Calculated properties

A neutral Al monovacancy in AuAl (space group P4/nmm, tetragonal) (in the aluminum-rich limit, using a cell of 32 atoms) was studied in r2SCAN+SOC (remark: doubtful: it includes the strain energy of another functional's geometry), where its defect formation energy equals 0.59 eV.
Neutral P on the In site (site 1 of 2) in In2Ga2Al3P7 (space group P1, triclinic) (supercell size: 28 atoms, reference: pure elements) was studied in DFT (PBEsol), where its defect formation energy equals 2.07 eV.
Within DFT (r2SCAN), a neutral Mo monovacancy (site 1 of 7) in ordered W0.0625Mo0.9375 (space group Cmmm, orthorhombic) (in the tungsten-rich limit, using a cell of 32 atoms) is found to have a defect formation energy of 3.24 eV.
Within r2SCAN+SOC, a neutral H interstitial in La2Pd4InSi3 (space group P-4m2) (30-atom cell, from the pure elements) (remark: doubtful: it includes the strain energy of another functional's geometry) is found to have a defect formation energy of 0.22 eV.
A neutral Bi monovacancy (site 2 of 3) in PbBi3Fe3TiO12 (space group P1, triclinic) (supercell size: 40 atoms, reference: pure elements) was studied in hybrid DFT (HSE06) (remark: not the ground state; doubtful: two programs disagree under PBEsol), where its defect formation energy equals 6.59 eV.
Within DFT (PBEsol), a neutral C monovacancy (site 8 of 9) in Ge5Si2C9 (space group Pm, monoclinic) (supercell size: 32 atoms, reference: pure elements) (remark: doubtful) is found to have a defect formation energy of 0.16 eV.
Neutral Co on the P site in Ta4CoP (space group I422, tetragonal) (supercell size: 24 atoms, reference: pure elements) was studied in MACE-MPA-0 (machine-learned potential), where its defect formation energy equals 1.88 eV.
A neutral Sr interstitial in SrCa3Zn (space group Cm, monoclinic) (supercell size: 30 atoms, reference: pure elements) was studied in DFT (PBEsol), where its defect formation energy equals 0.94 eV.
Within DFT (r2SCAN), a neutral Ba monovacancy (site 1 of 2) in 4H-BaCrO3 (space group P6_3/mmc, hexagonal) (supercell size: 40 atoms, reference: pure elements) (remark: not the ground state; doubtful: it includes the strain energy of another functional's geometry) is found to have a defect formation energy of 7.75 eV.
Within HSE06+D3(BJ), a neutral S monovacancy (site 2 of 4) in ordered Ga0.625Al0.375Se0.5S0.5 (space group P3m1, trigonal) (supercell size: 48 atoms, reference: pure elements) (remark: doubtful: it includes the strain energy of another functional's geometry) is found to have a defect formation energy of 3.83 eV.
A neutral Se monovacancy (site 2 of 4) in KLaGeSe4 (space group P2_1, monoclinic) (supercell size: 28 atoms, reference: pure elements) was studied in mBEEF (remark: doubtful: it includes the strain energy of another functional's geometry), where its defect formation energy equals 1.47 eV.
Within PET-OMat-S (machine-learned potential), a neutral P monovacancy (next to 2 Al and 2 In) in In3Al3P2Sb4 (space group P1, triclinic) (supercell size: 24 atoms, reference: pure elements) is found to have a defect formation energy of 2.29 eV.
A neutral Cd monovacancy (site 4 of 5) in Cd5Zn2STe6 (space group P1, triclinic) (supercell size: 28 atoms, reference: pure elements) was studied in r2SCAN+rVV10 (remark: doubtful: it includes the strain energy of another functional's geometry), where its defect formation energy equals 2.83 eV.
Within hybrid DFT (HSE06), a neutral Sn interstitial in AuCu6Sn5 (space group P-6m2) (36-atom cell, from the pure elements) (remark: doubtful: it includes the strain energy of another functional's geometry) is found to have a defect formation energy of -0.42 eV.
A neutral Cu monovacancy (site 3 of 4) in ordered Hf0.5Zr0.5Cu3 (space group Pmm2, orthorhombic) (supercell size: 32 atoms, reference: pure elements) was studied in DFT (r2SCAN), where its defect formation energy equals 0.91 eV.
A neutral Zr monovacancy in Mg2ZrO4 (space group C2/m, monoclinic) (supercell size: 42 atoms, reference: pure elements) was studied in WC (remark: doubtful: it includes the strain energy of another functional's geometry), where its defect formation energy equals 16.85 eV.